Calculated properties

With LDA on r2SCAN+rVV10 geometries, we obtain for an unsupported (011) nanosheet comprising 8 cationic layers of orthorhombic Pca21-ZrO2 (c as polar axis, positive polar surface functionalized with OH⁻ and negative one with H⁺, areal density 1 per 38 Å² each) (remark: not checked against measurements; rough, as the bare film leaves this phase) a ΔE_rxn per pair of charges added to the faces (clean-slab reference, H2O consumed, exothermic if negative) of -1.078 eV.
With one-shot HSE06 on r2SCAN+rVV10 orbitals and geometries, we obtain for an unsupported (001) nanosheet comprising 2 cationic layers of orthorhombic Pca21-HfO2 (2 H2O added per 26 Å² cell on each of the two surfaces, polar c axis, (+) and (−) faces those of the as-cut slab) (remark: the same calculation in r2SCAN+rVV10 missed its lab check; the film left that phase as it relaxed, and what it became depends on the search; rough, as the bare film leaves this phase) an E_ads per H2O on the clean slab (negative if exothermic) of -1.120 eV.